Calculated properties

We ran r2SCAN+rVV10 on C26H32B2N2P2 (P-1) and found that its principal EFG component Vzz at the B site is 1.05 ×10²¹ V/m², its electric field gradient asymmetry η at the boron nucleus is 0.05, its unsigned quadrupole coupling constant (QCC) of B is 1.03 MHz, its highest NQR transition frequency for B is 0.515 MHz, its principal EFG component Vzz at the P site is -8.31 ×10²¹ V/m² and its electric field gradient asymmetry η at the phosphorus nucleus is 0.07.
When Mg₃IrAl₃Si₂ (P6̄2m, no. 189) is calculated with DFT (r2SCAN), the principal EFG component Vzz at the Mg site is -0.92 ×10²¹ V/m², the electric field gradient asymmetry η at the magnesium nucleus is 0.23, the unsigned quadrupole coupling constant (QCC) of Mg is 4.43 MHz, the highest NQR transition frequency for Mg is 1.32 MHz, the principal EFG component Vzz at the Al site is 1.36 ×10²¹ V/m² and the electric field gradient asymmetry η at the aluminum nucleus is 0.43.
We ran r2SCAN+U on K₃Ca₂WO₆ (C2/m, no. 12) and found that its principal EFG component Vzz at the Ca site is 3.55 ×10²¹ V/m², its electric field gradient asymmetry η at the calcium nucleus is 0.21, its unsigned quadrupole coupling constant (QCC) of Ca is 3.50 MHz, its highest NQR transition frequency for Ca is 0.747 MHz, its principal EFG component Vzz at the W site is 6.15 ×10²¹ V/m² and its electric field gradient asymmetry η at the tungsten nucleus is 0.34.
We ran DFT (r2SCAN) on K₃Pb(HF₂)F₆ (C2/c, no. 15) and found that its principal EFG component Vzz at the Pb site is 4.23 ×10²¹ V/m², its electric field gradient asymmetry η at the lead nucleus is 0.32, its principal EFG component Vzz at the H site is 0.77 ×10²¹ V/m², its electric field gradient asymmetry η at the hydrogen nucleus is 0.26, its unsigned quadrupole coupling constant (QCC) of H is 0.053 MHz and its highest NQR transition frequency for H is 0.043 MHz.
We ran r2SCAN+rVV10 on Ba₂LaInS₅ (Cmc2₁, no. 36) and found that its principal EFG component Vzz at the La site is -4.67 ×10²¹ V/m², its electric field gradient asymmetry η at the lanthanum nucleus is 0.84, its unsigned quadrupole coupling constant (QCC) of La is 23.3 MHz, its highest NQR transition frequency for La is 4.61 MHz, its principal EFG component Vzz at the In site is 11.5 ×10²¹ V/m² and its electric field gradient asymmetry η at the indium nucleus is 0.74.
When Hf₄FeRh₃ (P4/mmm, no. 123) is calculated with DFT (r2SCAN), the principal EFG component Vzz at the Fe site is 1.90 ×10²¹ V/m² and the electric field gradient asymmetry η at the iron nucleus is 0.00.
When Fe₄GaSb₁₂ (Im3̄, no. 204) is calculated with DFT (r2SCAN), the principal EFG component Vzz at the Fe site is 6.08 ×10²¹ V/m², the electric field gradient asymmetry η at the iron nucleus is 0.00, the principal EFG component Vzz at the Ga site is 0.00 ×10²¹ V/m², the principal EFG component Vzz at the Sb site is -19.1 ×10²¹ V/m², the electric field gradient asymmetry η at the antimony nucleus is 0.65 and the unsigned quadrupole coupling constant (QCC) of Sb is 251 MHz.
When Rb₂MgSnS₄ (I4̄, no. 82) is calculated with r2SCAN+rVV10, the principal EFG component Vzz at the S site is 13.4 ×10²¹ V/m², the electric field gradient asymmetry η at the sulfur nucleus is 0.06, the unsigned quadrupole coupling constant (QCC) of S is 22.5 MHz and the highest NQR transition frequency for S is 11.3 MHz.
When BaAt3 (P21/m) is calculated with r2SCAN+rVV10, the principal EFG component Vzz at the Ba site is 1.95 ×10²¹ V/m², the electric field gradient asymmetry η at the barium nucleus is 0.79, the unsigned quadrupole coupling constant (QCC) of Ba is 11.1 MHz and the highest NQR transition frequency for Ba is 6.13 MHz.
When Sr₃LaIr₈ (R3m, no. 160) is calculated with DFT (r2SCAN), the principal EFG component Vzz at the La site is 0.37 ×10²¹ V/m², the electric field gradient asymmetry η at the lanthanum nucleus is 0.00, the unsigned quadrupole coupling constant (QCC) of La is 1.85 MHz and the highest NQR transition frequency for La is 0.397 MHz.
When CuInMo2O8 (C2/c) is calculated with DFT (r2SCAN), the principal EFG component Vzz at the Cu site is -1.10 ×10²¹ V/m², the electric field gradient asymmetry η at the copper nucleus is 0.06, the unsigned quadrupole coupling constant (QCC) of Cu is 5.86 MHz, the highest NQR transition frequency for Cu is 2.93 MHz, the principal EFG component Vzz at the In site is 4.96 ×10²¹ V/m² and the electric field gradient asymmetry η at the indium nucleus is 0.64.
We ran r2SCAN+rVV10 on Tl₂CaCeS₄ (P2/m, no. 10) and found that its principal EFG component Vzz at the Ca site is 1.05 ×10²¹ V/m², its electric field gradient asymmetry η at the calcium nucleus is 0.15, its unsigned quadrupole coupling constant (QCC) of Ca is 1.04 MHz and its highest NQR transition frequency for Ca is 0.222 MHz.
We ran r2SCAN+U on YBiCr₂O₈ (F222, no. 22) and found that its principal EFG component Vzz at the Y site is 1.18 ×10²¹ V/m², its electric field gradient asymmetry η at the yttrium nucleus is 0.15, its principal EFG component Vzz at the Bi site is -1.19 ×10²¹ V/m², its electric field gradient asymmetry η at the bismuth nucleus is 0.70, its unsigned quadrupole coupling constant (QCC) of Bi is 12.2 MHz and its highest NQR transition frequency for Bi is 1.95 MHz.
When HfCo₇ (P4/mmm, no. 123) is calculated with DFT (r2SCAN), the principal EFG component Vzz at the Hf site is -5.62 ×10²¹ V/m², the electric field gradient asymmetry η at the hafnium nucleus is 0.00, the unsigned quadrupole coupling constant (QCC) of Hf is 458 MHz and the highest NQR transition frequency for Hf is 98.2 MHz.
We ran DFT (r2SCAN) on CoPt (C2/m, no. 12) and found that its principal EFG component Vzz at the Co site is 1.65 ×10²¹ V/m², its electric field gradient asymmetry η at the cobalt nucleus is 0.92, its unsigned quadrupole coupling constant (QCC) of Co is 16.7 MHz and its highest NQR transition frequency for Co is 3.26 MHz.
We ran DFT (r2SCAN) on YbNiIn₄ (Cmcm, no. 63) and found that its principal EFG component Vzz at the Ni site is -1.07 ×10²¹ V/m², its electric field gradient asymmetry η at the nickel nucleus is 0.84, its unsigned quadrupole coupling constant (QCC) of Ni is 4.19 MHz and its highest NQR transition frequency for Ni is 2.33 MHz.
When MgAu₄In (Cmmm, no. 65) is calculated with DFT (r2SCAN), the principal EFG component Vzz at the Mg site is -0.67 ×10²¹ V/m², the electric field gradient asymmetry η at the magnesium nucleus is 0.23, the unsigned quadrupole coupling constant (QCC) of Mg is 3.20 MHz, the highest NQR transition frequency for Mg is 0.952 MHz, the principal EFG component Vzz at the In site is -0.73 ×10²¹ V/m² and the electric field gradient asymmetry η at the indium nucleus is 0.83.
When LuNb₆Cl₁₈ (R3̄, no. 148) is calculated with r2SCAN+rVV10, the principal EFG component Vzz at the Lu site is -1.53 ×10²¹ V/m², the electric field gradient asymmetry η at the lutetium nucleus is 0.00, the unsigned quadrupole coupling constant (QCC) of Lu is 129 MHz, the highest NQR transition frequency for Lu is 27.6 MHz, the principal EFG component Vzz at the Nb site is -6.83 ×10²¹ V/m² and the electric field gradient asymmetry η at the niobium nucleus is 0.02.
We ran DFT (r2SCAN) on Zr₄InAsN₂ (P6̄m2, no. 187) and found that its principal EFG component Vzz at the In site is -26.0 ×10²¹ V/m², its electric field gradient asymmetry η at the indium nucleus is 0.00, its unsigned quadrupole coupling constant (QCC) of In is 486 MHz, its highest NQR transition frequency for In is 80.9 MHz, its principal EFG component Vzz at the As site is -1.05 ×10²¹ V/m² and its electric field gradient asymmetry η at the arsenic nucleus is 0.00.
When Rb₄Zr₆CCl₁₈ (C2/m, no. 12) is calculated with r2SCAN+rVV10, the principal EFG component Vzz at the Rb site is -2.96 ×10²¹ V/m², the electric field gradient asymmetry η at the rubidium nucleus is 0.73, the unsigned quadrupole coupling constant (QCC) of Rb is 9.55 MHz, the highest NQR transition frequency for Rb is 5.18 MHz, the principal EFG component Vzz at the C site is 0.092 ×10²¹ V/m² and the electric field gradient asymmetry η at the carbon nucleus is 0.16.
When Sr₂Pt₄CuAs₃ (P4̄m2, no. 115) is calculated with DFT (r2SCAN), the principal EFG component Vzz at the Sr site is -0.84 ×10²¹ V/m², the electric field gradient asymmetry η at the strontium nucleus is 0.57, the unsigned quadrupole coupling constant (QCC) of Sr is 6.19 MHz, the highest NQR transition frequency for Sr is 1.00 MHz, the principal EFG component Vzz at the Cu site is 1.68 ×10²¹ V/m² and the electric field gradient asymmetry η at the copper nucleus is 0.00.
When Ba₂Ca₃Zn₂ (Cmmm, no. 65) is calculated with DFT (r2SCAN), the principal EFG component Vzz at the Ba site is -3.11 ×10²¹ V/m², the electric field gradient asymmetry η at the barium nucleus is 0.90, the unsigned quadrupole coupling constant (QCC) of Ba is 17.7 MHz, the highest NQR transition frequency for Ba is 9.99 MHz, the principal EFG component Vzz at the Zn site is -0.35 ×10²¹ V/m² and the electric field gradient asymmetry η at the zinc nucleus is 0.58.
We ran DFT (r2SCAN) on CaYAsS (R3m, no. 160) and found that its principal EFG component Vzz at the As site is 2.03 ×10²¹ V/m², its electric field gradient asymmetry η at the arsenic nucleus is 0.00, its unsigned quadrupole coupling constant (QCC) of As is 15.3 MHz, its highest NQR transition frequency for As is 7.63 MHz, its principal EFG component Vzz at the S site is -1.30 ×10²¹ V/m² and its electric field gradient asymmetry η at the sulfur nucleus is 0.00.
We ran DFT (r2SCAN) on Ti2NiIr2AgAl2 (P-4m2) and found that its principal EFG component Vzz at the Ti site is -0.39 ×10²¹ V/m², its electric field gradient asymmetry η at the titanium nucleus is 0.48, its unsigned quadrupole coupling constant (QCC) of Ti is 2.31 MHz, its highest NQR transition frequency for Ti is 0.484 MHz, its principal EFG component Vzz at the Ni site is -0.40 ×10²¹ V/m² and its electric field gradient asymmetry η at the nickel nucleus is 0.20.
When CuAu₆Al₂ (Fmmm, no. 69) is calculated with DFT (r2SCAN), the principal EFG component Vzz at the Cu site is 0.81 ×10²¹ V/m², the electric field gradient asymmetry η at the copper nucleus is 0.69, the unsigned quadrupole coupling constant (QCC) of Cu is 4.29 MHz, the highest NQR transition frequency for Cu is 2.31 MHz, the principal EFG component Vzz at the Al site is 0.42 ×10²¹ V/m² and the electric field gradient asymmetry η at the aluminum nucleus is 0.95.
When Lu3TaO7 (Pnma) is calculated with DFT (r2SCAN), the principal EFG component Vzz at the Ta site is 20.6 ×10²¹ V/m², the electric field gradient asymmetry η at the tantalum nucleus is 0.30, the unsigned quadrupole coupling constant (QCC) of Ta is 1579 MHz and the highest NQR transition frequency for Ta is 335 MHz.
When CsTlZn₂Cl₆ (C2/c, no. 15) is calculated with r2SCAN+rVV10, the principal EFG component Vzz at the Zn site is 4.47 ×10²¹ V/m², the electric field gradient asymmetry η at the zinc nucleus is 0.71, the unsigned quadrupole coupling constant (QCC) of Zn is 13.2 MHz and the highest NQR transition frequency for Zn is 3.66 MHz.
We ran DFT (r2SCAN) on MgMn₂Pd₅ (I4/mmm, no. 139) and found that its principal EFG component Vzz at the Mg site is -0.10 ×10²¹ V/m², its electric field gradient asymmetry η at the magnesium nucleus is 0.00, its unsigned quadrupole coupling constant (QCC) of Mg is 0.463 MHz, its highest NQR transition frequency for Mg is 0.139 MHz, its principal EFG component Vzz at the Mn site is -0.99 ×10²¹ V/m² and its electric field gradient asymmetry η at the manganese nucleus is 0.00.
When Cu2(CH4N2S)(CN)2 (P21) is calculated with DFT (r2SCAN), the principal EFG component Vzz at the S site is 20.5 ×10²¹ V/m², the electric field gradient asymmetry η at the sulfur nucleus is 0.23, the unsigned quadrupole coupling constant (QCC) of S is 34.4 MHz and the highest NQR transition frequency for S is 17.4 MHz.
When Ba₄RhAgZn₂ (P6̄m2, no. 187) is calculated with r2SCAN+rVV10, the principal EFG component Vzz at the Rh site is 6.30 ×10²¹ V/m², the electric field gradient asymmetry η at the rhodium nucleus is 0.00, the principal EFG component Vzz at the Ag site is 9.33 ×10²¹ V/m² and the electric field gradient asymmetry η at the silver nucleus is 0.00.
When InHfNbO₆ (P3̄1c, no. 163) is calculated with DFT (r2SCAN), the principal EFG component Vzz at the In site is 1.43 ×10²¹ V/m², the electric field gradient asymmetry η at the indium nucleus is 0.00, the unsigned quadrupole coupling constant (QCC) of In is 26.7 MHz, the highest NQR transition frequency for In is 4.45 MHz, the principal EFG component Vzz at the Hf site is 16.9 ×10²¹ V/m² and the electric field gradient asymmetry η at the hafnium nucleus is 0.00.
We ran DFT (r2SCAN) on Ca2Pd2Ag3 (C2/m) and found that its principal EFG component Vzz at the Ca site is 1.37 ×10²¹ V/m², its electric field gradient asymmetry η at the calcium nucleus is 0.64, its unsigned quadrupole coupling constant (QCC) of Ca is 1.35 MHz, its highest NQR transition frequency for Ca is 0.276 MHz, its principal EFG component Vzz at the Pd site is -10.0 ×10²¹ V/m² and its electric field gradient asymmetry η at the palladium nucleus is 0.78.